Simulation summary

When silver on the gallium site in gallium(III) nitride (charge 0, spin 1, about Cs symmetry, nucleus: Ga with 4 N at 1.92 to 1.96 Å, 3.86 Å from the atom with the most spin, mean of 2 alike) is calculated with r2SCAN on HSE06 geometries (remark: the isotropic part lacks core polarization; in a test radical the isotropic part was over 25% off the all-electron value), the A_iso(⁶⁹Ga) is -13.9 MHz and the ⁶⁹Ga anisotropic hyperfine parameter b (A∥ = a + 2b) is 1.37 MHz.